First-principles data

| formula | space group | theory | shear modulus G [GPa] | E-modulus [GPa] |
|---|---|---|---|---|
| V₃MoN₅ | P6₃mc | DFT (r2SCAN) | 253 | 612 |
| CsCu₂ZnGe | P4/nmm | r²SCAN+rVV10 | 14 | 35 |
| Zr₃NbMoMnGe₃ | Immm | DFT (r2SCAN) | 73 | 188 |
| TlDy₄In₃Se₈ | P-6m2 | r²SCAN+rVV10 | 25 | 63 |
| V₆CrIr | I4/mmm | DFT (r2SCAN) | 94 | 243 |
| Pb₂Lu₂O₇ | Fd-3m | DFT (r2SCAN) | 80 | 208 |
| MgPtCdGa | P-3m1 | DFT (r2SCAN) | 50.6 | 131 |
| Ba₈Mo₈O₃₁(O₂) | P1 | DFT (r2SCAN) | 25 | 65 |
| NiPtGeSi | P21/m | DFT (r2SCAN) | 76 | 197 |
| Sc₄GeSi₂Te | Cmcm | r²SCAN+rVV10 | 54 | 132 |
| In₂Ti₄V₂N₅ | P-3m1 | DFT (r2SCAN) | 123 | 303 |
| RbCuSe | Pnma | r²SCAN+rVV10 | 9 | 23 |
| TiGe2O6 | Pnnm | DFT (r2SCAN) | 138 | 349 |
| Hg₅Zn₃S₈ | I-4m2 | DFT (r2SCAN) | 20 | 54 |
| ZnNb₄S₈ | F-43m | DFT (r2SCAN) | 45 | 115 |
| Mo₄CdSnB₄ | I-42m | DFT (r2SCAN) | 104 | 264 |
| Ni(NO₃)₂ | P-1 | r²SCAN+U+rVV10 | 19 | 47 |
| Ag₃NiF₆ | P2₁/c | r²SCAN+U | 15 | 43 |
| RbSn₃₀MoSe₃₂ | P1 | r²SCAN+rVV10 | 18 | 44 |
| Ca₃In₄Ga₂As₆ | C2/m | DFT (r2SCAN) | 36 | 88 |
| Sc₂MgCo₂ | P4/mbm | DFT (r2SCAN) | 32 | 85 |
| Ni₂Cu₃Al₃ | Pn-3m | DFT (r2SCAN) | 60 | 159 |
| NbZnGaAl | Pmmm | DFT (r2SCAN) | 80 | 200 |
| Mg₃CdV₄F₁₆ | Cmmm | r²SCAN+U | 36 | 96 |
| Ba₃BiO₅ | C2/m | DFT (r2SCAN) | 28 | 76 |
| FeNiSb | P-62m | DFT-PBEsol | 44 | 109 |
| ZrCl₄ | P2₁2₁2 | r²SCAN+rVV10 | 10 | 24 |
| Ni3MnO5 | C2/m | r²SCAN+U | 90 | 229 |
| Ba7ZnFe8As16O44 | Pm | r²SCAN+U | 32 | 83 |
| FeGaCrO₄ | Imma | r²SCAN+U | 71 | 189 |
| ScRhZrRuTe₂ | P2₁/m | DFT (r2SCAN) | 53 | 140 |
| WCoSi | Pnma | DFT (r2SCAN) | 134 | 346 |